Computed values

[r2SCAN+U] MnSe2O5 (Pbcn): mean force-constant self-term for Mn = 131 N/m, mean force-constant self-term for Se = 508 N/m, mean force-constant self-term for O = 217 N/m
[DFT (r2SCAN)] terbium manganese carbide Tb3Mn2C6 (P6_3/m): mean force-constant self-term for Tb = 156 N/m, mean force-constant self-term for Mn = 279 N/m, mean force-constant self-term for C = 336 N/m
[DFT (r2SCAN)] barium silver tantalum oxide Ba2AgTaO6 (Fm-3m): mean force-constant self-term for Ag = 255 N/m, mean force-constant self-term for Ba = 90 N/m, mean force-constant self-term for Ta = 401 N/m, mean force-constant self-term for O = 151 N/m
[DFT (r2SCAN)] zinc tungsten nitride Zn3WN4 (Pmn2_1): mean force-constant self-term for Zn = 141 N/m, mean force-constant self-term for W = 772 N/m, mean force-constant self-term for N = 282 N/m
[DFT (r2SCAN)] magnesium zinc oxide Mg2ZnO3 (Cmc2_1): mean force-constant self-term for Mg = 219 N/m, mean force-constant self-term for Zn = 177 N/m, mean force-constant self-term for O = 211 N/m
[DFT (r2SCAN)] marcasite-type OsAs2: mean force-constant self-term for Os = 315 N/m, mean force-constant self-term for As = 233 N/m
[DFT (r2SCAN)] SrDy2O4 (Pnma): mean force-constant self-term for Sr = 116 N/m, mean force-constant self-term for Dy = 249 N/m, mean force-constant self-term for O = 146 N/m
[DFT (r2SCAN)] Tl3PO4 (P6_3): mean force-constant self-term for Tl = 54 N/m, mean force-constant self-term for P = 917 N/m, mean force-constant self-term for O = 282 N/m
[r2SCAN+rVV10] ordered Cd0.2Zn0.8Te (P3m1): mean force-constant self-term for Cd = 93 N/m, mean force-constant self-term for Zn = 84 N/m, mean force-constant self-term for Te = 119 N/m
[r2SCAN+rVV10] IrTe6I3 (R-3c): mean force-constant self-term for Ir = 249 N/m, mean force-constant self-term for Te = 116 N/m, mean force-constant self-term for I = 43 N/m
[DFT (r2SCAN)] Sr2SnO2Se2 (C2/m): mean force-constant self-term for Sr = 100 N/m, mean force-constant self-term for Sn = 261 N/m, mean force-constant self-term for O = 164 N/m, mean force-constant self-term for Se = 77 N/m
[DFT (r2SCAN)] TiPN3 (Amm2): mean force-constant self-term for Ti = 369 N/m, mean force-constant self-term for P = 647 N/m, mean force-constant self-term for N = 357 N/m